Q: What does G0W0@ωB97X-D3(BJ)//ωB97X-D3(BJ) give for gaseous Ga(CH2Ph)Cl2 (name: (benzyl)dichlorogallium) (remark: not checked against measurements)?
A: The E_B of occupied level 26 (numbered from the HOMO, degenerate levels grouped) is 27.4 eV.

Task: estimate the G0W0@ωB97X-D3(BJ)//ωB97X-D3(BJ) result for gaseous InCl2(iPr-amd) (name: dichloro(N,N'-diisopropylacetamidinato)indium) (remark: not checked against measurements).
Answer: E_B of occupied level 26 (numbered from the HOMO, degenerate levels grouped) 24.6 eV, E_B of occupied level 27 (numbered from the HOMO, degenerate levels grouped) 24.8 eV, E_B of occupied level 28 (numbered from the HOMO, degenerate levels grouped) 25.0 eV, E_B of occupied level 29 (numbered from the HOMO, degenerate levels grouped) 25.1 eV, E_B of occupied level 30 (numbered from the HOMO, degenerate levels grouped) 25.5 eV and E_B of occupied level 31 (numbered from the HOMO, degenerate levels grouped) 27.5 eV